Computed values

zinc-blende SiGe (space group F-43m), Ni on Si's site, an ordered alloy, charge -2, spin 1, about C3v symmetry, nucleus: Ge with 4 Si at 2.40 to 2.41 Å, 6.05 Å from the atom with the most spin, mean of 6 alike by DD-PBE0 on HSE06 geometries (remark: the isotropic part lacks core polarization) => a_iso(⁷³Ge) -5.37 MHz, uniaxial part (A∥ − A_iso)/2 of the Ge-73 hyperfine tensor -0.64 MHz
Si, N_Si-S_Si pair, charge 0, spin 1/2, about C3v symmetry, nucleus: Si with 4 Si at 2.35 to 2.38 Å, 3.8 Å from the atom with the most spin, mean of 6 alike by r2SCAN on HSE06 geometries (remark: the cell is far too small for this state; sensitive to the k-mesh) => local spin population from Voronoi analysis 0.011 electrons
amorphous 5:1:3 indium-gallium-zinc oxide, In atom (bonded to 6 O; 3.49 Å from the defect) at an O vacancy (charge 0; the missing O was bonded to 1 In, 1 Ga and 1 Zn; nearest metals Ga at 1.4 Å, Zn at 1.6 Å, In at 2.1 Å, Zn at 3.3 Å and Zn at 3.4 Å) by LAK on r2SCAN geometries (remark: such values missed their lab check, which had only other elements; a learned potential made the glass) => indium-115 quadrupolar coupling C_Q 120 MHz
amorphous 2:3:1 indium-gallium-zinc oxide, H atom (neighbours Ga at 1.82 Å (which has 4 O), In at 1.87 Å (5 O); nearest O at 2.50 and 2.65 Å) at an O vacancy holding one H (charge 0; as H on metal; the missing O was bonded to 1 In and 2 Ga; nearest metals Ga at 1.7 Å, In at 2.2 Å, Ga at 2.4 Å, Ga at 3.4 Å and Ga at 3.8 Å) by r2SCAN meta-GGA (remark: a learned potential made the glass; this form is never the stable one in HSE06) => spin-up minus spin-down s-electron count in the atomic PAW sphere 0.005 electrons
gas-phase reaction Hf(CH3)2Cp2 + Si(OH)3(Si(OH)3) → Hf(Si(OH)3)(CH3)Cp2 + Si(OH)3(CH3), second reactant: a molecular model of an oxygen vacancy, which is an Si-Si bond; surface modeled: silica by ωB97X-D3(BJ) => first reactant's reacting Hf–C bond length 2.25 angstrom, BO_Mayer(Hf–C) of the reacting bond in reactant 1 1.07, Hf Hirshfeld charge (first reactant) 0.53 e, length of the reacting Si–Si bond in the second reactant 2.32 angstrom, MBO of the reacting Si–Si bond in reactant 2 0.88, partial atomic charge (Hirshfeld) on the reacting silicon of the second reactant 0.42 e
ZrO2(-111) (monoclinic, clean surface), surface O atom (bonded to 2 Zr, and to In of the adsorbate; level with the adsorbate-free surface's top heavy atom) beside intact adsorbed InMe3, coverage 0.75 per nm² by r2SCAN+rVV10 => minimum O–Zr bond length 2.02 angstrom, maximum O–Zr bond length 2.07 angstrom, d(O–In_ads) 2.18 angstrom
bare (001) surface of C54-TiSi2, C atom (bonded to 3 H and N; one of 6 alike) of intact adsorbed HfCp(NMe2)3, coverage 0.64 per nm² by r2SCAN+rVV10 (remark: the thin slab distorts; the surface is metastable, as it has a lower form; partly dissociated, with a bond stretched by over 18%; at best metastable, as a reacted form is lower) => z − z(top heavy atom of the adsorbate-free surface) 2.9 angstrom
BH3* dissociating to BH2* + H* on Rh(111) at 2.5 Me-amd/nm², 1.57 nm² cell, Me-amd: N,N'-dimethylacetamidinate by harmonic transition-state theory on RPBE//rev-vdW-DF2 => log10 of the forward rate constant in s⁻¹ at 200 °C 12.2, log10 of the forward rate constant in s⁻¹ at 300 °C 12.4, log10 of the forward rate constant in s⁻¹ at 400 °C 12.6, log10(k_rev/s⁻¹) at 300 °C, per site at unit coverages 10.0
bare bixbyite In2O3(111), etch step *OH + *OH → *O + H2O(g) (H2O forming from OH and a neighbouring OH; once the site has reacted with 2 HBr), 1.78 nm² cell by HSE06-D3(BJ)//r2SCAN+rVV10 (remark: not checked against measurements; a better way to the gas may need less; the product is barely a minimum) => desorption energy of the gas-phase product 1.16 eV
monoclinic HfO2 (space group P21/c), interstitial Ir, charge +2, spin 1/2, about Ci symmetry, nucleus: Hf with 7 O at 2.04 to 2.23 Å, 7.03 Å from the atom with the most spin, mean of 2 alike by PBEsol on HSE06 geometries (remark: hardly checked against measurements for such a metal; the isotropic part lacks core polarization) => A_iso(¹⁷⁷Hf) 4.00 MHz, dipolar ¹⁷⁷Hf hyperfine coupling constant T (A∥ = a_iso + 2T) 0.26 MHz
4H-SiC (space group #186), Si_C-Ti_Si pair, 4H polytype, charge 0, C3v symmetry by PBEsol at r2SCAN's lattice => mean Si–Si distance (defect Si to 3 neighbours) 2.188 angstrom
WCl6 on Si-terminated tetragonal WSi2(112) with 14.5 preadsorbed Si atoms/nm², 1.24 nm² cell by optB88-vdW//rev-vdW-DF2 (remark: the same calculation in rev-vdW-DF2 missed its lab check on clean surfaces; the layer rearranges into a lower form than its reference; an adsorbed state may be short-lived; the search may have missed a lower arrangement of the layer) => adsorption energy ΔE_ads (exothermic negative) -2.39 eV, ΔE_ads relative to the clean surface (positive = weaker adsorption) 0.02 eV
dissociation of adsorbed Hf(NH3)Br2 into adsorbed Hf(NH3)Br and Br on the Hf/N-terminated HfN(100) surface by r2SCAN+rVV10//rev-vdW-DF2 (remark: this method puts whole depositions too far uphill) => ΔE_r (each adsorbed species calculated separately) 0.55 eV
a-InZnO (In:Zn = 1:1), In atom (bonded to 6 O; 2.79 Å from the defect) at interstitial H (charge -1; as a hydroxyl; nearest metals Zn at 2.5 Å, Zn at 2.7 Å, In at 2.8 Å, In at 2.8 Å and In at 3.0 Å) by HSE06 on r2SCAN geometries (remark: such values missed their lab check, which had only other elements; a learned potential made the glass; it may ionize in a larger cell; metals trap two of the electrons, and in HSE06 such forms are almost never as stable as charge +1) => indium-115 quadrupolar coupling C_Q 179 MHz
Os/Al(111) (single adatom) by RPBE (remark: the same calculation in r2SCAN+rVV10 missed its lab check on barriers; it's partly embedded in the top layer) => hopping barrier along the easiest diffusion direction 0.512 eV, E_a (exchange mechanism, adatom with surface atom) 0.012 eV
a-GaZnO (Ga:Zn = 1:2), Zn atom (bonded to 4 O at 1.88 to 2.21 Å), defect-free, quenched sample 5 by r2SCAN with semicore states (remark: such values missed their lab check; a learned potential made the glass) => zinc-67 quadrupolar coupling C_Q 32.8 MHz
InP (F-43m) with 6.25% of the In atoms replaced by Pb (1.2×10²¹ cm⁻³), periodic array of neutral dopants, at the undoped r2SCAN+rVV10 lattice, no spin-orbit coupling by TASK on r2SCAN geometries (remark: not checked against measurements; its carriers are neither clearly free nor bound) => calculated average position of the spin-majority impurity-derived gap band with respect to the valence band top 1.16 eV, calculated lowest energy of the dopant-induced majority-spin band in the gap, referenced to the top of the valence band 0.84 eV, calculated E_top − E_VBM of the majority-spin in-gap impurity band 1.23 eV, degree of filling of the spin-majority impurity band in the forbidden gap 98 %, percentage lead character of the dopant-induced in-gap band in the majority spin channel 28 %, in-gap IB weight on the NN atoms of Pb (majority spin, ↑) 51 %
SiO2-covered 4H-SiC(1-100), C atom (bonded to 1 C at 1.34 Å and 3 Si at 1.96 to 1.99 Å; bonded to the added C; 0.2 Å into the 4H-SiC from the interface) at interstitial C (charge +1; spin moment 1 μB; 1.1 Å into the amorphous SiO2 from the interface) in a stack by HSE06 ΔSCF (remark: atoms' shifts narrowly missed their lab check; one small model of the interface; the mean of any spin-split line; includes a wider rearrangement of the stack; atoms move off their sites) => ΔBE(C 1s) vs. the interior average of defect-free 4H-SiC 2.84 eV
Al-doped anatase TiO2 with 2 Al substituting for Ti and 1 oxygen vacancy per 32 formula units, lowest arrangement found, stress-free, space group C2/m, the ideal anatase cell's axes a ≤ b by PBEsol on r2SCAN+rVV10 geometries (remark: not checked against measurements) => mean Born effective charge Z*_aa of O -3.15 e, avg. O Born effective charge (BEC, bb component) -3.07 e, avg. O Born effective charge (BEC, cc component) -2.77 e
BN (space group #186), wurtzite structure, in tension along [0001], other stresses relaxed by RPBE => σ_true at 1% tensile strain 9.31 GPa, σ_true at 2.5% tensile strain 21.9 GPa, σ_true at 5% tensile strain 38.7 GPa, σ_true at 7.5% tensile strain 49.4 GPa, σ_true at 8.8% tensile strain 50.8 GPa, σ_true at 10% tensile strain 50.5 GPa
bare W(110) surface, band of the antisymmetric W-O stretch of O bonded to Mo and two W (one mode per cell) at the reacting site after the step MoO2Cl2 → MoO2Cl* + Cl*, 1.1 nm² cell by DFT (PBEsol) (remark: the product may have lower forms) => d_avg of the bonds involved in the stretching mode 2.144 angstrom
dissociative electron attachment to gas-phase Zn(SiCl3)Cl forming SiCl3⁻ and ZnCl by CCSD(T)//ωB97X-D3(BJ) (remark: not checked against measurements) => thermochemical threshold E_th(0 K) 0.25 eV
pristine Mo(110), Si atom (bonded to 2 H and 2 N, and to 2 Mo of the surface) of intact adsorbed SiH2(NMe2)2, coverage 0.89 per nm² by r2SCAN ΔSCF on r2SCAN+rVV10 geometries (remark: not checked against measurements) => core-level Si 2p3/2 binding-energy shift (relative to Si bonded to 2 H and 2 N in gaseous SiH2(NMe2)2, after adding the adsorbate-free surface's work function) -1.15 eV, initial-state part of the Si 2p3/2 shift (relative to Si bonded to 2 H and 2 N in gaseous SiH2(NMe2)2, after adding the adsorbate-free surface's work function) 1.73 eV, final-state (screening) part of the Si 2p3/2 shift (relative to Si bonded to 2 H and 2 N in gaseous SiH2(NMe2)2, after adding the adsorbate-free surface's work function) -2.88 eV
beta-Si3N4 (space group P63/m), Hf on Si's site next to interstitial O, charge -1, spin 1/2, about C1 symmetry, nucleus: N with 3 Si at 1.71 to 1.72 Å, 4.31 Å from the atom with the most spin by HSE06 hybrid DFT (remark: this charge is never the stable one) => ¹⁴N principal hyperfine coupling constant (smallest in magnitude) 1.11 MHz, ¹⁴N HFC principal value A_ii (second largest in magnitude) 1.16 MHz, A(¹⁴N) principal value (largest in magnitude) 4.05 MHz, core spin-polarisation contribution to the ¹⁴N Fermi contact term -0.77 MHz
amorphous InGaZnO4 with 6.9 OH groups/nm², surface Ga atom (bonded to 3 O, and to N of the adsorbate; 1.3 Å below the adsorbate-free surface's top heavy atom) beside the adsorbed product of the step O-Sn(NMe2)3* + H2O → O-Sn(NMe2)2(OH)* + HNMe2 (earlier: Sn(NMe2)4 binds at O-H and loses NMe2 as HNMe2), coverage 0.86 per nm² by r2SCAN on r2SCAN+rVV10 geometries (remark: one small patch, and a learned potential made the glass; the surface is metastable, as it has a lower form; the product may have lower forms) => ground-state Bader charge of Ga 1.84 e, Bader charge on core-ionised Ga, counting the hole's positive charge 2.21 e
amorphous 1:1:2 indium-gallium-zinc oxide, O atom (bonded to 1 In, 1 Ga and 1 Zn; 2.61 Å from the defect) at an O vacancy (charge +2; the missing O was bonded to 2 In and 2 Zn; nearest metals Zn at 1.8 Å, In at 2.3 Å, In at 2.3 Å, Zn at 2.8 Å and Ga at 3.3 Å) by HSE06 on r2SCAN geometries (remark: such values missed their lab check; a learned potential made the glass) => ¹⁷O QCC (C_Q) 4.51 MHz
HfO2/SiO2/Si0.75Ge0.25(001) (channel strained to Si), Si atom (bonded to 3 Si at 2.35 to 2.39 Å; 2.1 Å from the defect's centre; 3.0 Å into the Si0.75Ge0.25 from the Si0.75Ge0.25/SiO2 interface at the channel's upper face) at a Si vacancy (charge -2; 1.7 Å into the Si0.75Ge0.25 from the Si0.75Ge0.25/SiO2 interface at the channel's upper face) in a stack by HSE06 ΔSCF (remark: atoms' shifts narrowly missed their lab check; one small model of the interface; the alloy is an ordered stand-in; atoms move off their sites; the frozen core made Si's shifts 12% too large in test molecules) => Si 2p core-level shift (CLS) referenced to the same atom in the defect-free cell -1.64 eV
SiHCl3* dissociation into SiHCl2* and Cl* on Si-terminated CoSi2(111) with 5.4 preadsorbed Co atoms per nm², 1.12 nm² cell by optB88-vdW//rev-vdW-DF2 (remark: the same calculation in rev-vdW-DF2 missed its lab check on clean surfaces' barriers; the program warned about an electronic state; DFT didn't follow the whole path; it binds differently on the clean surface) => ΔΔE_TS (covered − clean, each vs. gas phase) -1.34 eV
a-InGaO (In:Ga = 3:1), O atom (bonded to 2 In and 1 Ga; 2.67 Å from the defect) at an O vacancy with one H 3.6 Å away (charge -1; as H on metal; the missing O was bonded to 3 In and 1 Ga; the metals nearest to the vacant site are Ga at 1.3 Å, In at 1.7 Å, In at 2.6 Å, In at 2.6 Å and In at 3.7 Å) by LAK on r2SCAN geometries (remark: such values missed their lab check; a learned potential made the glass; metals trap two of the electrons, and in HSE06 such forms are almost never as stable as charge +1) => ¹⁷O QCC (C_Q) 5.12 MHz
layer of O atoms adsorbed on the (100) surface of CoSi terminated by Co and Si, 10.3 O atoms/nm² by r2SCAN+rVV10 on rescaled rev-vdW-DF2 geometries (remark: the same calculation in rev-vdW-DF2 missed its lab check on pure metals; the slab may have a lower magnetic state; the clean slab may be magnetic; metastable, as a structure with a displaced host atom lies lower) => average binding energy per O with μ_O = E(H2O, g) − E(H2, g), negative if exothermic -0.28 eV
a-GaZnO (Ga:Zn = 5:1), Ga atom (bonded to 4 O; 3.24 Å from the defect) at interstitial H (charge -1; as H on metal; nearest metals Ga at 1.5 Å, Ga at 2.7 Å, Ga at 2.8 Å, Ga at 3.2 Å and Zn at 3.4 Å) by HSE06 on r2SCAN geometries (remark: such values missed their lab check; a learned potential made the glass; usually not the lowest form at this charge) => ⁷¹Ga QCC (C_Q) -16.2 MHz
reaction AlH(dmap)* → Al(dmap)* + H* on Al-terminated Ni2Al3(10-11), dmap: 1-dimethylamino-2-propoxide by r2SCAN+rVV10//rev-vdW-DF2 (remark: the same calculation in rev-vdW-DF2 missed its lab check) => E_a from the adsorbed reactant 0.55 eV